DFT results

AM05 run on In2Si2O7 in Fd-3m, Pb substituting for In, 1 in 8 finished: calculated energy of the lowest unoccupied state relative to the highest occupied state = 0.000 eV
MACE-MPA-0 (machine-learned potential) run on Co1 Ir3 La2 in #166 finished: K_0 = 155 GPa
PBEsol+SOC run on β-uranium sesquinitride(10-11) surface, 8.3 Å film finished: magnetic moment = 0.46 μ_B/atom
BEEF-vdW run on Rh1 Ta1 Zr2 in #123, point defect Sn_Ta, 1 in 8 finished: average DOS within approximately ±0.4 eV of the Fermi level = 0.921 states/eV per atom